First-principles data

Formula; Space group; Method; Average volume per atom [Å³ per atom]
Be1 P1 Rb1; Pnma; r2SCAN+rVV10; 24.2